Compound	Space group	Method	Result
Zr6Y2SrN9	P-31m, no. 162	r²SCAN	specific surface energy of the easiest face in its most favourable termination 1.16 J/m^2; work function ϕ of the energetically favoured termination of the easiest-to-form crystal face 1.57 eV
rock-salt YO	-	r²SCAN	specific surface energy of the easiest face in its most favourable termination 0.67 J/m^2; work function ϕ of the energetically favoured termination of the easiest-to-form crystal face 3.72 eV
ScYSiS	Cmcm, no. 63	GGA-PBEsol	specific surface energy of the easiest face in its most favourable termination 0.60 J/m^2; work function ϕ of the energetically favoured termination of the easiest-to-form crystal face 2.76 eV
Al3Ti7B20	Pmmm, no. 47	r²SCAN	specific surface energy of the easiest face in its most favourable termination 2.41 J/m^2; top-view Al coverage of the most stable facet 31 %